## gas-phase ion-pair formation e⁻ + AsMe2(NEt2) → AsMe2⁻ + NEt2⁺ (rearranged) + e⁻
ωB97M-V//ωB97X-D3(BJ) results
remark: not checked against measurements
thermodynamic threshold (T = 0 K): 6.81 eV

## gas-phase ion-pair formation e⁻ + SeCl(OSiMe3) → Se(OSiMe3)⁺ + Cl⁻ + e⁻
r2SCAN-D4//ωB97X-D3(BJ) results
remark: not checked against measurements
thermodynamic threshold (T = 0 K): 7.04 eV

## gas-phase dissociative ionization e⁻ + YCl2(SMe) → YCl2 + SMe⁺ (rearranged) + 2 e⁻
r2SCAN-D4//ωB97X-D3(BJ) results
remark: not checked against measurements
thermodynamic threshold (T = 0 K): 11.68 eV

## the gas-phase dissociative ionization e⁻ + SiF(NMe2) → SiF + NMe2⁺ (rearranged) + 2 e⁻
B2GP-PLYP-D3(BJ)//ωB97X-D3(BJ) results
remark: not checked against measurements
thermodynamic threshold (T = 0 K): 9.91 eV